DFT results

| Crystal | Space group | Functional | Distance to the next valence band of its spin [eV] |
|---|---|---|---|
| CoK4O4 | P4_2/nmc, no. 137 | r²SCAN+U | 0.00 |
| W2CuCaO8 | P-1, no. 2 | r²SCAN | 0.25 |